DFT results

Within r²SCAN+rVV10, the band of the Si-C stretch of CH3 bonded to Si (one mode per cell) at the reacting site after the step SiH3CH3(g) → SiH3* + CH3* (at two bonded surface atoms (bare Si and bare Si)) on otherwise H-terminated Si(110) (cell area 1.3 nm²) (remark: not checked against measurements; the product may have lower forms) is found to have an infrared intensity per cell for polarization perpendicular to the surface of 0.9 km/mol.